Computed values

HSEsol predicts that GePb8C3 (P3m1) has a density of states within about 0.4 eV of the Fermi energy of 0.336 states/eV per atom.
HISS gives MoIr3 (Cmcm) a density of states within about 0.4 eV of the Fermi energy of 0.448 states/eV per atom.
r²SCAN gives Y2Ni3RhB4C2 (C222) a density of states within about 0.4 eV of the Fermi energy of 0.280 states/eV per atom.
TASK predicts that TaPtSi (Pnma) (+0.75% biaxial strain in the (001) plane) has a density of states within about 0.4 eV of the Fermi energy of 0.445 states/eV per atom.
BEEF-vdW gives Hf7AlC2N2 (Pmm2) (at 12 GPa) a density of states within about 0.4 eV of the Fermi energy of 0.477 states/eV per atom.
optB88-vdW gives CaGaPb (P63/mmc) a density of states within about 0.4 eV of the Fermi energy of 0.168 states/eV per atom.
HSE predicts that MgTa5O12 (C2) (on the lattice of MgV5O12) has a density of states within about 0.4 eV of the Fermi energy of 0.140 states/eV per atom.
DFT-LDA gives MoRu4Al3 (Cmmm) (Cmmm order with 42% unlike pairs) a density of states within about 0.4 eV of the Fermi energy of 0.413 states/eV per atom.
r2SCAN+D4 gives C24H12Cl4N4O2S8 (P-1) (at 0.5 GPa) a density of states within about 0.4 eV of the Fermi energy of 0.076 states/eV per atom.
r2SCAN+rVV10 gives HfMn2Ni9 (I4/mmm) (I4/mmm order with 67% unlike pairs) a density of states within about 0.4 eV of the Fermi energy of 0.581 states/eV per atom, a spin polarization near the Fermi level of -26.53 % and a largest local spin magnetic moment μ_spin of 3.719 μB.
r2SCAN+rVV10 gives TaW3Se8 (Imm2) (+1% uniaxial strain along [100]) a density of states within about 0.4 eV of the Fermi energy of 0.252 states/eV per atom.
rMS-RPBEl gives Ta5BSn3 (P6_3/mcm) a density of states within about 0.4 eV of the Fermi energy of 0.529 states/eV per atom.
r²SCAN gives In4HgTe3 (P2/c) a density of states within about 0.4 eV of the Fermi energy of 0.331 states/eV per atom.
HSE predicts that Sn6Ge7Pb3 (Pm) (at 2 GPa) has a density of states within about 0.4 eV of the Fermi energy of 0.116 states/eV per atom.
AM05 gives InGa6Sb5As2 (R3m) a density of states within about 0.4 eV of the Fermi energy of 0.049 states/eV per atom.
GGA-PBEsol predicts that CoNiSi4 (Pmmn) (+3% biaxial strain in the (100) plane) has a density of states within about 0.4 eV of the Fermi energy of 0.219 states/eV per atom and a mean in-plane normal stress in the tension-positive convention of 8.603 GPa.